DFT results

InAl3N4 in Pm, +2% biaxial strain in the (010) plane / HSE06 hybrid DFT / calculated energy band gap 3.0 eV